At the PBEsol level, NbPd(110) (space group P4/mmm) (7.9 Å thick) shows a vacuum work function of 4.3 eV.